Simulation summary

CsCeCu2Cl8 (space group C2/m) by r²SCAN+U shifted to the HSE06 gap -> refractive index at 589 nm (at 19° from a) 1.70, refractive index at 589 nm (at 33° from c) 1.83, refractive index at 589 nm (at 30° from b) 2.65
C36H42O2 (space group P-1) by r²SCAN+rVV10 -> formation energy -0.13 eV/atom
Ni12 Pt1 Sb3 (space group P4/mmm) by r²SCAN -> nearest neighbours (Ni–Ni) 2.56 Å, nearest neighbours (Ni–Pt) 2.56 Å, nearest neighbours (Ni–Sb) 2.58 Å
Ni3 Ru3 Ta2 (space group Pmmm) by r²SCAN -> elastic constant (C11) 397 GPa, elastic constant (C12) 182 GPa, elastic constant (C13) 236 GPa, elastic constant (C22) 377 GPa, elastic constant (C23) 211 GPa, elastic constant (C33) 375 GPa